Calculated properties

* Si5Sn (P3m1, No. 156): optPBE-vdW bulk modulus B0 72 GPa
* NbMoRuPt (Pmmm): DFT (PBEsol) bulk modulus B0 281 GPa